crystal; case; functional; remark; maximum cross section σ_max of the sole O K-edge absorption peak [Mb]
melt-quenched amorphous InGaZnO4 (quench rate 270 K/ps); "O atom (neighbours Ga at 1.92 Å (which has 4 O), Zn at 1.96 Å (4 O), Zn at 2.07 Å (4 O), Zn at 2.08 Å (4 O); 2.9 Å from the defect) at an O vacancy (charge +2; the missing O was bonded to 2 In and 2 Zn; nearest metals In at 2.4 Å, Zn at 2.4 Å, In at 2.4 Å, Zn at 2.5 Å and Zn at 3.2 Å), broadening = 1 eV, energy calibrated to expt. ZnO peak"; r²SCAN with half a core hole; "not checked against measurements; a learned potential made the glass"; 1.48